Calculations on the reaction [C3H7O]* + HfCl4 → Cl* + [C3H7O]HfCl3 at a full inhibitor layer of isopropanol (bound by iPrOH + OH* → C3H7O* + H2O; 5.0 per nm²) on amorphous HfO₂ with 6.7×10¹⁴ OH/cm² (1.19 nm² cell, gas at 10 Pa) with transition-state theory on ωB97M-V//r2SCAN+rVV10 (remark: not checked against measurements; from a constrained structure, not a true saddle; one patch of a glass that a learned potential made; other bonds change too; the top may be a constrained point on the way into the layer; with estimated vibrations) yield an Arrhenius activation energy Ea with the adsorbed state as initial state, T = 250 °C of 0.79 eV, a log10[k(250 °C)/s⁻¹] for the adsorbed precursor state reacting of 4.0, a lg(k_rev/s⁻¹), T = 250 °C of 3.7 and a lg of the reactive collision probability at the surface at 250 °C of -8.5.
With rev-vdW-DF2//r2SCAN+rVV10, we obtain for the reaction Si(nPr)(OMe)3 → Si(nPr)(OMe)2* + OMe* (Si(nPr)(OMe)3 = trimethoxy(propyl)silane) on bare Co(0001) surface (1.47 nm² cell) (remark: r2SCAN+rVV10 missed its lab check on barriers; a higher saddle may lie on the way; a lower path may exist) a reaction barrier from the adsorbed state of 0.93 eV and an apparent activation energy relative to the separated reactants of -0.24 eV.
Calculations on H2 adsorbed on Cu₂O(100) with 5.6 bridging OH/nm² standing in for copper's native oxide, carrying the product of the reaction O-H* + WCl₅ → O-WCl₄* + HCl (1.43 nm² cell) with optB88-vdW//r2SCAN+rVV10 (remark: not checked against measurements) yield a molecular ΔE_ads (negative for binding) of 0.06 eV.
Calculations on the reaction [C6H6N]* + MoO2Cl2 → Cl* + [C6H6N]MoO2Cl at a full inhibitor layer of aniline (bound by aniline → C6H6N* + ½ H2; 3.9 per nm²) on Mo(110), with half a layer of O in threefold hollows (2×1) (1.82 nm² cell) with r2SCAN+rVV10 (remark: not checked against measurements; from a constrained structure, not a true saddle) yield an apparent activation energy relative to the separated reactants of 0.92 eV and a reaction barrier from the adsorbed state of 1.48 eV.